First-principles data

## clinopyroxene CaZnGe2O6 [C2/c], (001) surface, 5.2 Å film
r²SCAN results
theoretical band gap: 3.0 eV

## AgCu2SbSe4 [I-42m], Si substituting for Sb, 1 in 4
r²SCAN results
density of states within about 0.4 eV of the Fermi level: 0.363 states/eV per atom

## V4WRu [Cmmm], (100) surface plane, 8.4 Å film
HSE06 results
density of states within about 0.2 eV of the Fermi level: 0.639 states/eV per atom

## V2MoAl [Ama2]
PET-OMAD-S (machine-learned potential) results
volume: 14 Å³/atom

## TaNb14Sn [P4/mmm], neutral Nb vacancy (site 1 of 5), 32-atom cell
HSE06 results
density of states within about 0.4 eV of the Fermi level: 0.903 states/eV per atom

## Cs2Ni3S4 [Fmmm], neutral S on the Ni site (site 2 of 2), 36-atom cell, from the pure elements
LDA results
remark: doubtful: it includes the strain energy of another functional's geometry
formation energy: 1.4 eV

## PdAu2Al6 [Immm], (001) surface plane, 19.0 Å film
HSEsol+SOC results
work function: 4.6 eV

## Pb6SnSSe6 [Cm], neutral Pb vacancy (site 4 of 6), 42-atom cell, from the pure elements
PBEsol results
formation energy: 1.8 eV

## VW2Si6 [I4/mmm], Mn-on-vanadium substitution, 1 in 4
SCAN+rVV10 results
density of states within about 0.4 eV of the Fermi level: 0.213 states/eV per atom

## IrAl3 [Cmcm], (001) surface plane, 16.9 Å film
PBEsol results
work function: 4.3 eV

## Cr3Si-type V3Ge
MS2 results
density of states within about 0.4 eV of the Fermi level: 1.211 states/eV per atom

## CaScAuTe3 [P2_1/m]
PBEsol results
bulk modulus: 44 GPa

## BaCuSb [P6_3/mmc], (11-20) surface plane, 4.5 Å film
r²SCAN results
electron affinity: 2.3 eV

## Nb4GaC2P [P-6m2], (11-20) surface, 8.0 Å film
rev-vdW-DF2 results
work function: 4.1 eV

## W2ReMoS6Se2, nanosheet
PBEsol results
density of states within about 0.4 eV of the Fermi level: 0.288 states/eV per atom
energy of mixing from WMoS3Se and WReS3Se as such sheets: 3.497 meV/atom

## Pt5Ag3 [Amm2]
rMS-RPBEl results
remark: doubtful: it includes the strain energy of another functional's geometry
formation energy: 0.0 eV/atom

## α-arsenic telluride, Au-on-Te substitution (site 3 of 3), 1 in 18
HSE06 results
theoretical widest gap near the Fermi level: 0.264 eV
theoretical gap between filled and empty levels: 0.000 eV
measured: undoped As2Te3 (C2/m): band gap = 1.0 eV (298 K)

## Ba3Sc4O9 [R-3m]
MACE-MPA-0+D3(BJ) (machine-learned potential) results
formation energy: -3.5 eV/atom

## Ba2MgAg3Zn4 [C222], Al substituting for Zn (site 1 of 3), 1 in 12
r²SCAN results
density of states within about 0.4 eV of the Fermi level: 0.559 states/eV per atom

## NbRh [Pmma], Ti-on-Nb substitution (site 2 of 2), 1 in 12
r2SCAN+SOC results
remark: doubtful: it includes the strain energy of another functional's geometry
substitution energy: -0.7 eV

## La9ScSn2 [P4/mmm], In-on-Sn substitution, 1 in 4
PET-MAD-S 1.6 (machine-learned potential) results
substitution energy: 0.6 eV

## Mg9In2Sn [P4/mmm]
rev-vdW-DF2 results
density of states within about 0.4 eV of the Fermi level: 0.390 states/eV per atom

## Ba2EuNbO6 [I4/m], neutral O vacancy (4-fold site), 30-atom cell
PBEsol results
remark: doubtful: a label or description may not fit the structure that was computed
mean outward shift of the defect site's first shell of neighbours: 0.024 Å

## WFe5Al4 [P4/mmm]
r²SCAN results
remark: doubtful: it relaxed to a cell whose proportions differ from the given one's by over 8%
magnetic moment: 1.0 μB/atom

## osbornite (titanium nitride), Re-on-Ti substitution, 1 in 16
vdW-DF-cx results
remark: doubtful: it includes the strain energy of another functional's geometry
substitution energy: 4.9 eV

## SrSnS2 [P2_1/m], (110) surface plane, 8.8 Å film
r²SCAN results
ionization potential: 3.8 eV

## Ir3Cu2 [R-3m], (10-11) surface plane, 6.9 Å film
PBEsol results
work function: 5.1 eV

## Sr3B2O6 [R-3c], Ga substituting for B, 1 in 8
PBEsol results
substitution energy: 3.3 eV

## Ca3Pd2Ag [P4/mmm], neutral Pd vacancy, 24-atom cell
r2SCAN+SOC results
density of states within about 0.4 eV of the Fermi level: 0.417 states/eV per atom

## Y2NiGe6 [Amm2], (010) surface, 7.9 Å film
HSE06 results
remark: doubtful: it includes the strain energy of another functional's geometry
surface energy: 1.1 J/m2

## Ta5NbW6 [Immm], neutral W vacancy (next to 1 Nb and 7 Ta), 24-atom cell, from the pure elements
r2SCAN+SOC results
remark: doubtful: it includes the strain energy of another functional's geometry
formation energy: 3.4 eV

## ScHfRhCo [F-43m], (110) surface plane, 8.9 Å film
r²SCAN results
work function: 4.0 eV